Simulation summary

RbNi2F6 (space group Fd-3m) by r2SCAN+U → imaginary part of the interband dielectric function at 3 eV 0.87, imaginary part of the interband dielectric function at 5 eV 0.31
Hf2FeZn (space group P4/mmm) by r2SCAN → imaginary part of the interband dielectric function at 0.5 eV 33, imaginary part of the interband dielectric function at 0.75 eV 30, imaginary part of the interband dielectric function at 1 eV 24, imaginary part of the interband dielectric function at 1.25 eV 20, imaginary part of the interband dielectric function at 1.5 eV 20, imaginary part of the interband dielectric function at 2 eV 19
Sc4AsSe3 (space group I4/mmm) by r2SCAN → imaginary part of the interband dielectric function at 3 eV 4.9, imaginary part of the interband dielectric function at 5 eV 8.7
MgAg2Zn2 (space group P4/mbm) by r2SCAN → imaginary part of the interband dielectric function at 0.5 eV 44, imaginary part of the interband dielectric function at 0.75 eV 60, imaginary part of the interband dielectric function at 1 eV 73, imaginary part of the interband dielectric function at 1.25 eV 41, imaginary part of the interband dielectric function at 1.5 eV 29, imaginary part of the interband dielectric function at 2 eV 30
Y2RhSnSi (space group C2/m) by r2SCAN → imaginary part of the interband dielectric function at 0.5 eV 44, imaginary part of the interband dielectric function at 0.75 eV 29, imaginary part of the interband dielectric function at 1 eV 22, imaginary part of the interband dielectric function at 1.25 eV 17, imaginary part of the interband dielectric function at 1.5 eV 17, imaginary part of the interband dielectric function at 2 eV 15
Cu5Al (space group Amm2) by r2SCAN → imaginary part of the interband dielectric function at 3 eV 7.6, imaginary part of the interband dielectric function at 5 eV 6.8
Y2Cu5Al5 (space group Pmmm) by r2SCAN → imaginary part of the interband dielectric function at 3 eV 18, imaginary part of the interband dielectric function at 5 eV 8.0
Mg5Ag6Zn (space group Immm) by r2SCAN → imaginary part of the interband dielectric function at 0.5 eV 61, imaginary part of the interband dielectric function at 0.75 eV 22, imaginary part of the interband dielectric function at 1 eV 8.2, imaginary part of the interband dielectric function at 1.25 eV 5.4, imaginary part of the interband dielectric function at 1.5 eV 5.6, imaginary part of the interband dielectric function at 2 eV 16
Pt3Sb2 (space group Ibam) by r2SCAN → imaginary part of the interband dielectric function at 3 eV 16, imaginary part of the interband dielectric function at 5 eV 8.7
Sc2HfIr3Ge3 (space group Amm2) by r2SCAN → imaginary part of the interband dielectric function at 3 eV 17, imaginary part of the interband dielectric function at 5 eV 10
HfTi3Sn2C2 (space group P3m1) by r2SCAN → imaginary part of the interband dielectric function at 3 eV 15, imaginary part of the interband dielectric function at 5 eV 13
ScCo3B2 (space group P6/mmm) by r2SCAN → imaginary part of the interband dielectric function at 0.5 eV 64, imaginary part of the interband dielectric function at 0.75 eV 36, imaginary part of the interband dielectric function at 1 eV 33, imaginary part of the interband dielectric function at 1.25 eV 34, imaginary part of the interband dielectric function at 1.5 eV 28, imaginary part of the interband dielectric function at 2 eV 19